Simulation summary

When Sn2Ge3SSe4 (R3m) is calculated with vdW-DF2 (remark: doubtful: it relaxed to a cell whose proportions differ from the given one's by over 8%), the conduction-band effective mass is 0.26 m0. When BiSrCsBr6 (P312) (+1.6% biaxial strain in the (11-20) plane) is calculated with PBEsol, the softest optical mode frequency at q = 0 (negative if unstable) is 14.48 cm⁻¹, the average ε∞ is 3.086 and the n_avg (long-wavelength limit, mean over directions) is 1.757. When InCuMg2S4 (I-42m) is calculated with PBEsol (remark: doubtful), the directionally averaged hole effective mass (harmonic mean) is 0.582 m0. When Al2Se3 (Cc) (+2% biaxial strain in the (001) plane) is calculated with r²SCAN, the static dielectric constant κ is 8.4.